| Crystal | Space group | Functional | Electron density of states mass [m_e] | Effective density of conduction states at 300 K [per cm³] | Distance to the next conduction band of its spin [eV] | Hole mass [m_e] | Hole density of states mass [m_e] | Effective density of valence states at 300 K [per cm³] |
|---|---|---|---|---|---|---|---|---|
| Li2AgIrF8 | Cmmm | r²SCAN | 6.1 | 3.8e+20 | 0.05 | 13 | 10 | 8.5e+20 |